First-principles data

Q: What does r²SCAN ΔSCF give for a Ga atom (with a share of the trapped electrons; neighbours O at 1.88, 1.91 and 1.93 Å; nearest metal Ga at 2.67 Å; 1.6 Å from the defect) at an O vacancy (charge 0; the missing O was bonded to 2 Ga and 1 Zn; nearest metals Ga at 1.6 Å, Ga at 1.7 Å, Zn at 2.6 Å, Ga at 3.3 Å and Zn at 3.5 Å) in low-density non-crystalline InGaZnO₄ (mass density 5.24 g/cm³) (remark: not checked against measurements; a learned potential made the glass)?
A: The Ga 2p core-level shift (CLS) from the mean Ga binding energy in the pristine film is -0.02 eV.